AgBiGe2S6 (C2/c) by r2SCAN => electron mass (at 4° from the normal to the bc plane) 0.34 m_e, electron mass (at 4° from c) 0.67 m_e, electron mass (along b) 0.81 m_e